Computed values

hcp MoH by anisotropic Eliashberg theory in PBEsol -> Tc obtained by solving the anisotropic Eliashberg equations 1.9 K
Sr4AlGe3 [Pmm2] by r2SCAN -> volume 29.9 Å³/atom